We ran PET-OMat-S (machine-learned potential) on Ga6 Hf1 Zr1 in P4/mmm (remark: without LO-TO splitting) and found that its top zone-centre optical mode is 207 cm^-1. When Al1 Ca1 Si1 Zn2 in Imm2 is calculated with PET-OMat-S (machine-learned potential) (remark: without LO-TO splitting), the top zone-centre optical mode is 352 cm^-1. We ran r2SCAN on LiAgAl2Te4 in I-4 (remark: without LO-TO splitting) and found that its top zone-centre optical mode is 327 cm^-1. When As1 Ba4 Br1 Cl1 Rh1 in P2/m (+1% axial strain in the [010] direction) is calculated with PBEsol (remark: without LO-TO splitting), the top zone-centre optical mode is 151 cm^-1. We ran r2SCAN on TiNbC2 in R3m (remark: without LO-TO splitting) and found that its top zone-centre optical mode is 711 cm^-1. When Hf4PdHg in P4/mmm is calculated with PBEsol (remark: without LO-TO splitting), the top zone-centre optical mode is 164 cm^-1. When Cd1 Mg2 Se2 Te1 in Cmc21 (-2% axial strain in the [100] direction) is calculated with PBEsol (remark: without LO-TO splitting), the top zone-centre optical mode is 287 cm^-1. We ran PBEsol on Ba2 Cl1 Lu1 O3 in P4/nmm (remark: without LO-TO splitting) and found that its top zone-centre optical mode is 580 cm^-1. We ran r2SCAN on C6 Nb1 Zr5 in P-3m1 (remark: without LO-TO splitting) and found that its top zone-centre optical mode is 681 cm^-1. We ran EAM (force field) on Pd7 Ti1 in I4/mmm (under biaxial strain of +2.4% in the (100) plane, other dimensions fixed) (remark: without LO-TO splitting) and found that its top zone-centre optical mode is 227 cm^-1. When CaLa2Cu in R-3m is calculated with PBEsol (remark: without LO-TO splitting), the top zone-centre optical mode is 140 cm^-1. When Nb1 Pd2 in Immm (at 4 gigapascals) is calculated with r2SCAN (remark: without LO-TO splitting), the top zone-centre optical mode is 202 cm^-1. We ran PET-OMat-S+D3(BJ) (machine-learned potential) on Hg3Ga3Te2SeI3 in P31m (remark: without LO-TO splitting) and found that its top zone-centre optical mode is 252 cm^-1. When K1 Lu2 Nb1 O6 in R3 is calculated with HSE03+SOC (remark: without LO-TO splitting), the top zone-centre optical mode is 710 cm^-1. We ran r2SCAN on Au1 Cu1 Pt2 in P4/mmm (using the Ni2AuCu cell parameters) (remark: without LO-TO splitting) and found that its top zone-centre optical mode is 288 cm^-1. When Ge1 Pd1 Ti1 in P-62m (+1% axial strain in the [11-20] direction) is calculated with r2SCAN (remark: without LO-TO splitting), the top zone-centre optical mode is 259 cm^-1.